Simulation summary

Calculations on CoNi3Cu4 (space group Fmm2) with PET-OMat-S (machine-learned potential) yield a formation energy from the elements of 0.10 eV per atom.
With r2SCAN, we obtain for an Al atom occupying an In lattice site (AlIn) in ZrNi₄In (space group F-43m, no. 216) (1 in 4) an a of 6.830 Å, a mean distance between the dopant and its 16 nearest neighbours of 2.831 Å and a relative change in mean atomic volume of -1.341 %.
Calculations on Nb₈Mn (space group I4/mmm, no. 139) with PET-OMat-S (machine-learned potential) yield a modulus of rigidity (Hill average) of 21.50 GPa, a Hill-averaged Young's modulus of 62.01 GPa, an elastic stiffness coefficient c11 of 246.8 GPa, an elastic stiffness coefficient c12 of 135.8 GPa, an elastic stiffness coefficient c13 of 142.0 GPa and an elastic stiffness coefficient c33 of 265.5 GPa.
Calculations on a (0001)-oriented surface of Sc₃Zr (space group P6₃/mmc, no. 194) (5.1 Å film) with r2SCAN yield a γ_surf of 1.34 J/m^2.